Calculations on Cr on Ga's site in zinc-blende GaAs (F-43m) (charge -1, 4 unpaired electrons, no free-carrier scattering, 1e20 defects/cm³) with r2SCAN + T-matrix and Boltzmann transport (remark: this method missed its lab check on dopants that give free carriers; the defect's scattering is probably a little low; leaves out scattering by the defect's spin or reorientation; rough, as its electronic state depends on the k-points; sensitive to a small gap between the defect's levels) yield a lattice thermal conductivity κL at 200 K of 20.8 W m-1 K-1, a lattice thermal conductivity κL at 400 K of 13.0 W m-1 K-1 and a lattice thermal conductivity κL at 600 K of 9.47 W m-1 K-1.

Calculations on interstitial F in 3C-SiC (F-43m) (charge -1, no free-carrier scattering, 1e20 defects/cm³) with HSE06 (partly with r2SCAN force constants) + T-matrix and Boltzmann transport (remark: the same calculation in r2SCAN missed its lab check on dopants that give free carriers; the defect's scattering is probably a little low; may not be converged in the phonon mesh) yield a lattice thermal conductivity κL at 200 K of 512 W m-1 K-1, a lattice thermal conductivity κL at 400 K of 244 W m-1 K-1 and a lattice thermal conductivity κL at 600 K of 165 W m-1 K-1.